Calculated properties

DFT-HSE06 run on interfacial O-vacancy–NH complex at the orthorhombic HfO2(100)/amorphous SiO2 interface, 0.7 Å into the orthorhombic HfO2 from interface 1 (remark: one site in one model; a lower state of another sort isn't counted; not checked against measurements) finished: passivation reaction energy (negative if exothermic) exchanging atoms with N2 molecules and H2 molecules (Fermi level at mid-gap of orthorhombic HfO2) = 0.18 eV, passivation reaction energy (negative if exothermic) from NH3, releasing H2 (Fermi level at mid-gap of orthorhombic HfO2) = 1.29 eV